DFT results

- BaMn2O4 (space group P21/m): HSE06 hybrid DFT (remark: without scattering by spins) κ_lat (a axis, 300 K, HSE06 BTE) 9.97 W m⁻¹ K⁻¹, bb component of the lattice thermal conductivity tensor at 300 K (BTE with HSE06 force constants) 3.13 W m⁻¹ K⁻¹, component of the lattice thermal conductivity tensor along c at 300 K (DFT-HSE06, BTE) 2.98 W m⁻¹ K⁻¹, isotopically pure mean κL at 300 K (HSE06, BTE) 5.29 W m⁻¹ K⁻¹, κph at 300 K along the most thermally conductive direction, from the BTE at the HSE06 level 9.97 W m⁻¹ K⁻¹
- LiCrBr4 (space group P2/c), temperature: 300: Boltzmann equation in r2SCAN+rVV10 mean fractional phonon linewidth at T = 300 K from r²SCAN Boltzmann transport calculations 5.07 %, relative coherence contribution to the lattice thermal conductivity at 300 K (BTE, r2SCAN) 6.53 %
- Sn2CaP2 (space group P63/mmc, #194): HSE06 hybrid DFT calculated VBM–CBM gap 0.79 eV
- FeErSi (space group P4/nmm, #129): r2SCAN meta-GGA (remark: 4f moments left out; the magnetic order is undecided) largest site-resolved magnetic moment 2.76 Bohr magnetons, μ0M 0.64 T, Fermi-level spin polarization magnitude 9 %, min(E_non-FM) − EFM 0.0 meV per magnetic atom